Simulation summary

When rhombohedral RbTa(BO3)2 (R-3) is calculated with r2SCAN meta-GGA, the mean atomic volume is 13 Å³ per atom.
When tetragonal ZrIr2Si2 (I4/mmm) is calculated with r2SCAN meta-GGA, the formation energy from the elements is -1.0 eV/atom.